compound  case  functional  remark  result
gas-phase reaction W(OiPr)6 → W(OH)(OiPr)5 + propene  -  ωB97M-V//PBE0-D3(BJ)  not checked against measurements  enthalpy of activation at 298 K (one step) 229.1 kJ/mol; ΔG‡ (298 K, 1 bar), one step 224 kJ/mol; ΔG‡ (500 K, 1 bar), one step 220 kJ/mol; ΔG‡ (700 K, 1 bar), one step 216 kJ/mol
the gas-phase reaction AlH2I → AlI + H2  -  RPBE//PBE0-D3(BJ)  the same calculation in ωB97M-V missed its lab check on main-group barriers  activation enthalpy at 298 K (one step) 260.5 kJ/mol
homogeneous gas reaction WF6 + SiH2 → W(SiH2F)F5 (bond insertion)  -  r2SCAN-D4//ωB97X-D3(BJ)  the same calculation in ωB97M-V missed its lab check on activation energies  activation enthalpy at 298 K relative to the separated reactants on the singlet surface -4.5 kJ/mol
the gas-phase abstraction SiBr4 + CH3 → SiBr3 + CH3Br  -  CCSD(T)//ωB97X-D3(BJ)  the same calculation in ωB97M-V missed its lab check on activation energies; its basis overbinds saddles with such heavy atoms, so the barrier is probably too low  enthalpy barrier at 298 K with respect to the free reactants on the doublet potential energy surface 88.1 kJ/mol
gas-phase formation of MoOClF3 and HF from MoOF4 and HCl by protonolysis  -  PBE0-D3(BJ)//ωB97X-D3(BJ)  the same calculation in ωB97M-V missed its lab check on activation energies; part of the path wasn't followed, so the barrier may be higher  activation enthalpy at 298 K relative to the separated reactants on the singlet surface 41.3 kJ/mol
the gas-phase silylation HfI4 + SiH4 → Hf(SiH3)I3 + HI  -  CCSD(T)//ωB97X-D3(BJ)  not checked against measurements; its basis overbinds saddles with such heavy atoms, so the barrier is probably too low  activation enthalpy at 298 K relative to the separated reactants on the singlet surface 198.5 kJ/mol
gas-phase reaction Ru(C2H5)Cp(CO)2 + Si(OH)(NH2)3 → Ru(OSi(NH2)3)Cp(CO)2 + C2H6  second reactant: a molecular model of a silanol on nitride; surface modeled: silicon nitride  PBE0-D3(BJ)//ωB97X-D3(BJ)  not checked against measurements  activation enthalpy at 298 K relative to the separated reactants on the singlet surface 189.6 kJ/mol
gas-phase reaction SiF3(OEt) → SiHF3 + MeCHO  -  ωB97M-V//PBE0-D3(BJ)  not checked against measurements  enthalpy of activation at 298 K (one step) 303.5 kJ/mol; ΔG‡ (298 K, 1 bar), one step 305 kJ/mol; ΔG‡ (500 K, 1 bar), one step 306 kJ/mol; ΔG‡ (700 K, 1 bar), one step 306 kJ/mol